First-principles data

We ran DFT-LDA on a Si_i[0] center in Zn2SnSiAs4 [I-42m] (periodic cell with 32 atoms) (remark: doubtful: the cell, or its vacuum, may be too small for this result) and found that its calculated gap between filled and empty levels is 0.000 eV.
When a S_P center (next to 3 Ga and 1 In) in In4Ga4P3As5 [P3m1] (sublattice concentration 1/9) is calculated with DFT (PBEsol), the calculated gap between filled and empty levels is 0.000 eV.
When a Zr_Ta center (site 1 of 2) in TaNbAsP [Pc] (sublattice concentration 1/8) is calculated with HSE06 hybrid DFT, the calculated gap between filled and empty levels is 0.000 eV.
When Si substituting for In in CuHg2InS4 [Pmn21] (1 in 4) is calculated with DFT (PBEsol), the calculated gap between filled and empty levels is 0.000 eV.
We ran HSE06 hybrid DFT on a Hg_Al center in Ga3AlN2P2 [Amm2] (sublattice concentration 1/4) and found that its calculated gap between filled and empty levels is 0.000 eV.
When BaCuAs [I4_1md] is calculated with DFT (PBEsol), the calculated gap between filled and empty levels is 0.061 eV.
When Pb2CdSnTe4 [P2/m] is calculated with r2SCAN meta-GGA, the calculated gap between filled and empty levels is 0.000 eV.
We ran r2SCAN meta-GGA on a Se_Ge center in hexagonal-diamond Ge [P6_3/mmc] (sublattice concentration 1/48) and found that its calculated gap between filled and empty levels is 0.000 eV.
When a neutral Te-on-Li antisite (6-fold site) in Li2MnTeO6 [C2] (30-atom cell) is calculated with RS-DDH, the calculated gap between filled and empty levels is 2.431 eV, the net spin moment of the cell is 10 μB and the largest spin moment on one atom is 3.699 μB.
We ran vdW-DF3-opt2 on Te substituting for As in BeZnGe2As4 [I-42m] (1 in 16) and found that its calculated gap between filled and empty levels is 0.000 eV.
When an O_N center (site 2 of 3) in In6N3PAs2 [Cm] (sublattice concentration 1/9) is calculated with r2SCAN+D3(BJ)-ATM, the calculated gap between filled and empty levels is 0.000 eV.
When W substituting for Pu in Na3PuO4 [Fmmm] (1 in 4) is calculated with DFT (PBEsol), the calculated gap between filled and empty levels is 0.000 eV.